Computed values

Calculations on the Al_Hf-V_O complex in m-hafnium dioxide (charge +2, spin 1/2, on the O site with 3 Hf at a mean 2.08 Å, about C1 symmetry, nucleus: Hf with 7 O at 2.03 to 2.26 Å, 4.32 Å from the atom with the most spin) with PBEsol on HSE06 geometries (remark: the isotropic part lacks core polarization) yield a ¹⁷⁷Hf isotropic hyperfine parameter a_iso of 5.57 MHz and a ¹⁷⁷Hf dipolar HFC A_dip (A∥ = A_iso + 2A_dip) of 2.23 MHz.